Calculated properties

Y2Pd5Ge2 [P4/mmm]; r2SCAN; number of 4d electrons per yttrium atom in filled states: 1.9; centre of gravity of the occupied Y 4d states with respect to the Fermi energy: -2.86 eV; number of 4d electrons per palladium atom in filled states: 9.3; centre of gravity of the occupied Pd 4d states with respect to the Fermi energy: -3.32 eV; number of 4s electrons per germanium atom in filled states: 1.3; centre of gravity of the occupied Ge 4s states with respect to the Fermi energy: -9.55 eV
Sr5Cr2N7 [P-1]; HSE06; theoretical band-gap energy: 2.16 eV
Rb3Cd2F7 [I4/mmm]; r2SCAN; in-plane electron effective mass m*_ab: 0.48 m_0; conduction-band effective mass along c: 0.57 m_0
AlIrBr6 [C2]; r2SCAN+rVV10; hole effective mass along the c axis: 1.9 m_0; effective mass of holes normal to the (100) plane: 2.2 m_0; hole effective mass along [010]: 2.8 m_0
MnCuZnGa [Pmmm]; r2SCAN; interband contribution to ε_2 at 3 eV: 17; interband contribution to ε_2 at 5 eV: 7.6
NbFeIrAl [F-43m]; r2SCAN + SOC; magnetocrystalline anisotropy K: -2.96 MJ/m³; magnetocrystalline anisotropy energy: -1.1 meV per magnetic atom
Ba2LaAuO6 [Fm-3m]; HSE06; theoretical E_g^dir: 3.54 eV; theoretical fundamental gap including spin–orbit effects: 3.46 eV; theoretical direct band gap with SOC: 3.48 eV
Sr8Ga2Al [C2/m]; r2SCAN; spontaneous magnetization: 0.027 T; spin polarization ratio at the Fermi level: 95 %
TiP4O12 [C2/c]; r2SCAN; mean Bader charge on titanium atoms: 2.48 e; mean Bader charge on phosphorus atoms: 3.87 e; mean Bader charge on oxygen atoms: -1.50 e
Y3IrAl3SnGe [P-6]; r2SCAN; reflectivity at 450 nm: 49 %; reflectivity at 550 nm: 50 %; reflectivity at 633 nm: 49 %; reflectivity at 650 nm: 50 %
BaCuSi2O6 (Han purple) [I41/acd]; r2SCAN+U; largest spin magnetic moment in an atom-centered sphere: 0.70 μB; mean spin-splitting energy over the uppermost 1 eV of the occupied bands: 0.009 eV; average spin splitting in the lowest 1 eV of unoccupied states: 0.00 eV; total energy of the lowest non-AM ordering minus that of the lowest AM ordering: 0.0 meV per magnetic atom
Ag2TaBr8 [P2/m]; r2SCAN+rVV10; average interband ε₂ between 800 and 2500 nm: 2.0
Y6In5Al [Cmmm]; r2SCAN; modulus of elasticity in shear: 25.0 GPa; Young's modulus E: 66.1 GPa; Poisson's ratio: 0.32; ρ_calc: 6.05 g/cm^3; incompressibility K: 62.3 GPa; universal anisotropy index (5G_V/G_R + K_V/K_R − 6): 5.7
PtIn6Ga2O8 [Fm-3m]; r2SCAN; distance between the nearest gallium and oxygen atoms: 1.89 Å; distance between the nearest indium and oxygen atoms: 2.26 Å; distance between the nearest platinum and indium atoms: 2.54 Å
CoCrSe2 [Pmm2]; r2SCAN+rVV10; Co 3d partial density of states at the Fermi level per eV per Co atom: 0.67; Cr 3d partial density of states at the Fermi level per eV per Cr atom: 0.30; Se 4p partial density of states at the Fermi level per eV per Se atom: 0.062
Au2ZnIn [Pmmn]; r2SCAN; number of 5p electrons per indium atom in filled states: 2.3; centre of gravity of the occupied In 5p states with respect to the Fermi energy: -3.57 eV
HfZr2Rh3 [Immm]; r2SCAN; modulus of elasticity in shear: 62.4 GPa; Young's modulus E: 168 GPa; Poisson's ratio: 0.34; ρ_calc: 10.4 g/cm^3; incompressibility K: 177 GPa; universal anisotropy index (5G_V/G_R + K_V/K_R − 6): 0.50
Sr2CuAsN [P21/m]; r2SCAN; C_abs/V of a small sphere in water (400–700 nm): 15 μm²/μm³; C_abs/V of a small sphere in water (700–1350 nm): 5.4 μm²/μm³
HfNi6Sn [P4/mmm]; r2SCAN; reflectance trough wavelength: 410 nm; dip reflectivity R_dip: 46 %
Y6TeSe2S3 [C2/m]; r2SCAN; volume per atom: 23.4 Å3/atom
Pr5C2Br8 [P-1]; r2SCAN+rVV10; electron m* at 15° relative to [110]: 1.6 m_0; electron effective mass along a direction 18° from [100]: 1.8 m_0; electron mass 2° off the ab-plane normal: 49 m_0
SmCrGe3 [P63/mmc]; r2SCAN; resistivity × MFP, worst axis: 106 ×10⁻¹⁶ Ω m²
Sr6PN2I3 [C2/m]; r2SCAN+rVV10; distance between the nearest strontium and nitrogen atoms: 2.67 Å; distance between the nearest strontium and phosphorus atoms: 2.95 Å; distance between the nearest strontium and iodine atoms: 3.33 Å
HfPd4Al5 [P4/mmm]; r2SCAN; V_zz(Hf): 12.2 ×10²¹ V/m²; Hf quadrupolar asymmetry parameter η_Q: 0.00; abs(C_Q) for Hf: 995 MHz; highest NQR transition frequency for Hf: 213 MHz